Computed values

With PET-MAD-S 1.6 (machine-learned potential), we obtain for Pd8BiP3 (Cm) a bulk elastic modulus of 109 GPa.

With PET-OMat-S (machine-learned potential), we obtain for Al4Ru2Co4WTi (Pmm2) a bulk elastic modulus of 194 GPa.

With PET-MAD-S 1.6 (machine-learned potential), we obtain for BiIr2SbSe2 (P2_1) a bulk elastic modulus of 121 GPa.

Calculations on VAgBaTe3 (P2_1/m) with PBEsol yield a bulk elastic modulus of 42 GPa.

With MACE-MPA-0 (machine-learned potential), we obtain for CoRh2Se6 (C2/m) a bulk elastic modulus of 98 GPa.

With MACE-MPA-0 (machine-learned potential), we obtain for PbSr3O5 (P-43m) a bulk elastic modulus of 73 GPa.

With SevenNet-l3i5 (machine-learned potential), we obtain for Fe5Co3PdNi (P4mm) a bulk elastic modulus of 154 GPa.

With N12, we obtain for FeTlK2O4 (I-4) (remark: not the ground state) a bulk elastic modulus of 45 GPa.

Calculations on Au3Pt2Ba (P6/mmm) with r2SCAN yield a bulk elastic modulus of 119 GPa.

Calculations on Os2WCr5S8 (P1) with PBEsol yield a bulk elastic modulus of 180 GPa.

Calculations on Pd3NiSb8 (R-3) with SevenNet-0 (machine-learned potential) yield a bulk elastic modulus of 88 GPa.

Calculations on CuSr2 (I4/mmm) with PBEsol yield a bulk elastic modulus of 22 GPa.